Within GW (G0W0@PBEsol), PtRu [P4/mmm] is found to have a calculated band gap of 0.00 eV.
Ga2ZnCuAu4 [P4/mmm] was studied in HSE06, where its calculated band gap equals 0.00 eV.